Computed values

compound & space group & functional & width of the spectral range with hyperbolic behavior [eV] & C* & lightness in CIE L*a*b* colour space & CIELAB red–green component & b* value & smallest principal value of ħω_p [eV] \\
\hline
RuHoSi & Pnma & DFT-r2SCAN & 0.00 & 3 & 73.9 & 3 & 2 & 2.06 \\
Sc2O & I41/amd & r²SCAN+rVV10 & 0.00 & 3 & 73 & -2 & 2 & 2.35 \\
Pb3NiSc5 & P6_3/mcm & DFT-r2SCAN & 0.00 & 5 & 76 & -2 & 4 & 1.58 \\
SmIrSb & Pnma & DFT-r2SCAN & 0.00 & 4 & 70 & 4 & -1 & 2.82 \\
Sc4SbTe3 & I4/mmm & DFT-r2SCAN & 0.00 & 6 & 58 & 1 & -6 & 2.86 \\
Mn2Fe3Al4 & P-3m1 & DFT-r2SCAN & 0.00 & 7 & 71 & 6 & -3 & 5.29 \\
Sn4Mn & I4/mmm & r²SCAN+rVV10 & 0.00 & 1 & 83 & 0.00 & 1 & 6.19 \\
In4NiCa & Cmcm & DFT-r2SCAN & 0.00 & 2 & 84.1 & 1 & 2 & 4.23 \\
Sc4Pt3Ga & R-3m & DFT-r2SCAN & 0.00 & 16.3 & 69 & 7 & 15 & 3.75 \\
Cr2Ta2C3 & C2/m & DFT-r2SCAN & 0.00 & 4 & 76.9 & 1 & 4 & 1.85 \\
TaPbSe2 & P-6m2 & DFT-r2SCAN & 0.00 & 5 & 67 & 4 & -2 & 2.36 \\
CoMnP & Pnma & DFT-r2SCAN & 0.00 & 1 & 77 & -1 & -1 & 2.06 \\
Ti6CSe2 & C2/m & DFT-r2SCAN & 0.00 & 3 & 76.8 & 1 & 3 & 2.45 \\
Sc8C3N & R-3m & DFT-r2SCAN & 0.00 & 11 & 63 & 10 & 5 & 1.12 \\
In4SbTe3 & I4/mmm & r²SCAN+rVV10 & 0.00 & 8 & 77 & -1 & -8 & 6.02 \\
antiperovskite PbNd3N & Pm-3m & DFT-r2SCAN & 0.00 & 2 & 72 & 2 & -1 & 4.10 \\
V2TiC & Cmmm & DFT-r2SCAN & 0.00 & 6 & 79.3 & -2 & 5 & 2.98 \\
La3TeS2 & P-3m1 & r²SCAN+rVV10 & 0.00 & 27 & 53 & 26 & 9.4 & 3.70 \\
Zr4N & Cmce & DFT-r2SCAN & 0.00 & 2 & 78 & 1 & 2 & 2.29 \\
Co2HfSi2 & I4/mmm & DFT-r2SCAN & 0.00 & 4 & 73 & 1 & 4 & 3.77 \\
CdNi2Sc6 & Immm & DFT-r2SCAN & 0.00 & 3 & 76 & 3 & 2 & 1.26 \\
Sn3Zr5Si & P6_3/mcm & r²SCAN+rVV10 & 0.00 & 5 & 76 & 1 & 5 & 2.17 \\
IrGa2 & Cmcm & r²SCAN+rVV10 & 0.41 & 2 & 71 & 1 & -1 & 2.55 \\
pentaniobium trisilicide (Nb5Si3) & I4/mcm & DFT-r2SCAN & 0.00 & 4 & 76 & 3 & 3 & 3.65 \\
Zr2Hf & P6/mmm & DFT-r2SCAN & 0.00 & 2 & 79.1 & -1 & -2 & 3.69 \\
Ta3GaC2 & P63/mmc & DFT-r2SCAN & 0.00 & 6 & 84 & -4 & 4 & 1.63 \\
Pd3Li4 & R-3m & DFT-r2SCAN & 0.00 & 5 & 79 & 3 & 4 & 3.72 \\
Sn2AlZr5 & I4/mcm & DFT-r2SCAN & 0.00 & 1 & 73 & 0.00 & 1 & 1.91 \\
Sc2N & R-3m & r²SCAN+rVV10 & 0.00 & 20 & 70 & 1 & 20 & 2.06 \\
Ga7Pt4Tb3 & C2/m & DFT-r2SCAN & 0.00 & 4 & 82 & -1 & 4 & 2.62 \\
Sc2In3Al & Cmmm & DFT-r2SCAN & 0.00 & 1 & 80.9 & 0.00 & 1 & 3.72 \\
PdY2Sb2 & P-4m2 & r²SCAN+rVV10 & 0.00 & 1 & 68.7 & 0.00 & -1 & 2.01 \\